DFT results

compound, symmetry, method, compression modulus [GPa]
La2Mg16Ga, R3m, r2SCAN, 41
Ta5W4Mn, P4/mmm, r2SCAN, 256